{"formula": "TiN(100) (clean surface)", "case": "reaction [C5H7O2]* + WF6 → F* + [C5H7O2]WF5* at a full inhibitor layer of acetylacetone (enol) (bound by Hacac → C5H7O2* + ½ H2; 3.4 per nm²), less one molecule per cell,, 1.78 nm² supercell, gas pressure 10 Pa", "xc": "transition-state theory on optB88-vdW//r2SCAN+rVV10", "remark": "not checked against measurements; from a constrained structure, not a true saddle; its electronic state is in doubt; other bonds change too; the adsorbed precursor is ionized, so this holds only at about one per cell; with estimated vibrations", "log₁₀ of the net reaction rate per surface site (s⁻¹) at 250 °C, side reactions ignored": 3.0, "log₁₀ of the net reaction rate per surface site (s⁻¹) at 400 °C, side reactions ignored": 2.2, "log₁₀ of the net reaction rate per surface site (s⁻¹) at 550 °C, side reactions ignored": 1.7}
{"formula": "amorphous HfO₂ with 6.7×10¹⁴ OH/cm²", "case": "(cyclopentadienyl)tris(dimethylamido)hafnium adsorbed on a full inhibitor layer of trimethoxy(phenyl)silane (bound by SiPh(OMe)3 + H* → SiC8H11O2* + CH4O; 2.5 per nm²), lateral cell area: 1.19 nm²", "xc": "transition-state theory on r2SCAN+rVV10", "remark": "not checked against measurements; one patch of a glass that a learned potential made; with estimated vibrations", "Arrhenius activation energy for molecular desorption (250 °C) [eV]": 0.68, "log10(A_des / s⁻¹) for molecular desorption at 250 °C": 19.1, "decadic logarithm of the molecular desorption rate constant in s⁻¹ at 150 °C": 11.0, "decadic logarithm of the molecular desorption rate constant in s⁻¹ at 250 °C": 12.6}
{"formula": "wurtzite CoO(0001) with 5.7 bridging OH per nm² (a model of cobalt's native oxide)", "case": "reaction O-H* + MoO2Cl2 → O-MoO2Cl* + HCl at a full inhibitor layer of aniline (bound by aniline + OH* → C6H6N* + H2O; 3.6 per nm²), 1.40 nm² cell, gas at 10 Pa", "xc": "transition-state theory on rev-vdW-DF2//r2SCAN+rVV10", "remark": "not checked against measurements; this method nearly closes the oxide's gap; with estimated vibrations", "log₁₀ of the net reaction rate per surface site (s⁻¹) at 250 °C, side reactions ignored": 4.2, "log₁₀ of the net reaction rate per surface site (s⁻¹) at 400 °C, side reactions ignored": 4.2, "log₁₀ of the net reaction rate per surface site (s⁻¹) at 550 °C, side reactions ignored": 4.1}
{"formula": "β-Si3N4(0001) with 6.0 Cl and 6.0 NH per nm²", "case": "reaction N-H* + RuCp2 → N-Ru(C5H5)* + CpH (RuCp2 = bis(cyclopentadienyl)ruthenium), 1.50 nm² cell, gas at 10 Pa", "xc": "transition-state theory on rev-vdW-DF2//r2SCAN+rVV10", "remark": "this method missed its lab check on sticking probabilities; a higher saddle may lie on the way", "log₁₀ of the net reaction rate per surface site (s⁻¹) at 150 °C, side reactions ignored": -50.2, "log₁₀ of the net reaction rate per surface site (s⁻¹) at 250 °C, side reactions ignored": -40.6, "log₁₀ of the net reaction rate per surface site (s⁻¹) at 350 °C, side reactions ignored": -34.0, "log₁₀ of the net reaction rate per surface site (s⁻¹) at 450 °C, side reactions ignored": -29.2}
{"formula": "clean (110) facet of W", "case": "reaction [C4H7O]* + Mo(cht)(CO)3 → [C4H7O]Mo(cht)(CO)2* + CO (Mo(cht)(CO)3 = tricarbonyl(cycloheptatriene)molybdenum) at a full inhibitor layer of butanal (bound by butanal → C4H7O* + ½ H2; 4.0 per nm²), less one molecule per cell,, 1.48 nm² supercell, gas pressure 10 Pa", "xc": "transition-state theory on r2SCAN+rVV10", "remark": "not checked against measurements; a spectator ligand has slipped on or left its metal; an unconfirmed saddle; with estimated vibrations", "log10 of the pre-exponential factor for the reaction from the adsorbed state in s⁻¹ at 250 °C": 13.1, "common logarithm of the forward reaction rate coefficient (per second, from the adsorbed state) at 250 °C": -7.8}
{"formula": "methylated amorphous SiO2 (a model of SiOCH), with 2.8 Si-CH3 and 1.4 OH per nm², carrying the product of O-H* + CoCp2 → O-Co(C5H5)* + CpH", "case": "reaction Co(C5H5)* + H2 → CoH* + CpH, 1.45 nm² supercell, gas pressure 10 Pa", "xc": "transition-state theory on rev-vdW-DF2//r2SCAN+rVV10", "remark": "not checked against measurements; a spin crossing wasn't calculated; one patch of a glass that a learned potential made; the precursor's own reaction is doubtful; the product can fall back, so it assumes a further step that takes 1 s; the slab may have a lower form", "log₁₀ of the net reaction rate per surface site (s⁻¹) at 150 °C, side reactions ignored": -11.2, "log₁₀ of the net reaction rate per surface site (s⁻¹) at 250 °C, side reactions ignored": -11.1, "log₁₀ of the net reaction rate per surface site (s⁻¹) at 350 °C, side reactions ignored": -9.3, "log₁₀ of the net reaction rate per surface site (s⁻¹) at 450 °C, side reactions ignored": -7.0}
{"formula": "bare Mo(110)", "case": "reaction MoF6 → MoF4* + F* + F* at a full inhibitor layer of butylphosphonic acid (bound by BuPO3H2 → PC4H10O3* + ½ H2; 5.9 per nm²), 1.54 nm² cell, gas at 10 Pa", "xc": "transition-state theory on rev-vdW-DF2//r2SCAN+rVV10", "remark": "not checked against measurements; a higher saddle may lie on the way; an inhibitor lifts off the surface, over an unknown barrier; each molecule is taken to wait as the bound ion; from a constrained structure, not a true saddle; includes a rearrangement of the surface; the adsorbed precursor is ionized, so this holds only at about one per cell; the inhibitors move aside, over an unknown barrier; the product can fall back, so it assumes a further step that takes 1 s; the top may be a constrained point on the way into the layer; with estimated vibrations", "log₁₀ of the net reaction rate per surface site (s⁻¹) at 250 °C, side reactions ignored": -33.5, "log₁₀ of the net reaction rate per surface site (s⁻¹) at 400 °C, side reactions ignored": -28.6, "log₁₀ of the net reaction rate per surface site (s⁻¹) at 550 °C, side reactions ignored": -25.6}
{"formula": "amorphous MoO₃ with 4.1 OH/nm² (model of the native oxide on Mo)", "case": "reaction O-[C3H9Si]* + MoCl5 → O-MoCl4* + [C3H9Si]Cl at a full inhibitor layer of (dimethylamino)trimethylsilane (bound by SiMe3(NMe2) + H* → SiC3H9* + C2H7N; 2.7 per nm²), less one molecule per cell,, lateral cell area: 1.46 nm²", "xc": "r2SCAN+rVV10", "remark": "may be too low, as electrons probably enter the slab's coarsely sampled conduction band; one patch of a glass that a learned potential made", "Si–Cl distance between the reacting atoms in the transition state [angstrom]": 2.47, "Mo–O distance between the reacting atoms in the transition state [angstrom]": 2.11, "Si–O distance between the reacting atoms in the transition state [angstrom]": 2.34, "Mo–Cl distance between the reacting atoms in the transition state [angstrom]": 2.40}